Calculated properties

formula, system, method, remark, net spin on the atom (in its Voronoi cell) [electrons]
Si-I, "Ge interstitial (Ge_{i}), charge +1, spin 1/2, about C3v symmetry, nucleus: Si with 4 Si at 2.35 to 2.38 Å, 5.09 Å from the atom with the most spin", r2SCAN on HSE06 geometries, this charge is never the stable one; probably depends on the cell's size, 0.033